DFT results

Task: estimate the optB88-vdW//r²SCAN+rVV10 result for (2,4-dimethylpentadienyl)(ethylcyclopentadienyl)ruthenium adsorbed on a full inhibitor layer of aniline (bound by aniline → C6H6N* + ½ H2; 4.5 per nm²) on bare TiN(100) (1.78 nm² cell) (remark: not checked against measurements; its electronic state is in doubt).
Answer: molecular adsorption energy (negative if bound) -0.70 eV

Task: estimate the HSE06-D3(BJ)//r²SCAN+rVV10 result for MoO2Cl2 adsorbed on a full inhibitor layer of hexamethyldisilazane (bound by SiMe3(NHSiMe3) + H* → SiC3H9* + SiC3H11N; 2.8 per nm²), less one molecule per cell, on amorphous SiO₂ surface with an OH density of 4.1 nm⁻² (1.45 nm² cell) (remark: not checked against measurements; one patch of a glass that a learned potential made; the slab has a lower form).
Answer: molecular adsorption energy (negative if bound) -0.67 eV

Q: What does r²SCAN+rVV10 give for tetrakis(dimethylamido)hafnium adsorbed on a full inhibitor layer of benzotriazole (bound by benzotriazole → C6H5N3*; 2.0 per nm²), less one molecule per cell, on bare W(110) (1.48 nm² cell) (remark: not checked against measurements)?
A: The molecular adsorption energy (negative if bound) is -2.44 eV.

Q: What does HSE06-D3(BJ)//r²SCAN+rVV10 give for MoCl5 adsorbed on a full inhibitor layer of methanethiol (bound by MeSH + OH* → CH3S* + H2O; 4.5 per nm²) on amorphous Al₂O₃ surface with an OH density of 7.2 nm⁻² (1.11 nm² cell) (remark: not checked against measurements; one patch of a glass that a learned potential made; the slab has a lower form)?
A: The molecular adsorption energy (negative if bound) is -1.67 eV.

Task: estimate the HSE06-D3(BJ)//r²SCAN+rVV10 result for MoO2Cl2 adsorbed on a full inhibitor layer of acetylacetone (enol) (bound by Hacac + NH2* → C5H7O2* + NH3; 3.4 per nm²), less one molecule per cell, on non-crystalline Si₃N₄ with 4.3 surface NH₂ and 4.3 surface NH per square nanometer (1.16 nm² cell) (remark: not checked against measurements; one patch of a glass that a learned potential made; the slab has a lower form).
Answer: molecular adsorption energy (negative if bound) -0.95 eV

Q: What does ωB97M-V//r²SCAN+rVV10 give for tetrakis(dimethylamido)hafnium adsorbed on a full inhibitor layer of CF3COOH (bound by CF3COOH + OH* → C2O2F3* + H2O; 4.2 per nm²), less one molecule per cell, on amorphous HfO₂ surface with an OH density of 6.7 nm⁻² (1.19 nm² cell) (remark: not checked against measurements; one patch of a glass that a learned potential made)?
A: The molecular adsorption energy (negative if bound) is -1.01 eV.

Task: estimate the optB88-vdW//r²SCAN+rVV10 result for dicarbonyl(cyclopentadienyl)cobalt adsorbed on a full inhibitor layer of butanethiol (bound by BuSH → C4H9S* + ½ H2; 5.7 per nm²), less one molecule per cell, on bare Ru(0001) (1.57 nm² cell) (remark: not checked against measurements; it binds more strongly between the inhibitors).
Answer: molecular adsorption energy (negative if bound) -0.75 eV

Q: What does rev-vdW-DF2//r²SCAN+rVV10 give for Mo(CO)6 adsorbed on a full inhibitor layer of HCOOH (bound by HCOOH → CHO2* + ½ H2; 7.2 per nm²) on bare Mo(110) (1.54 nm² cell) (remark: not checked against measurements)?
A: The molecular adsorption energy (negative if bound) is -0.30 eV.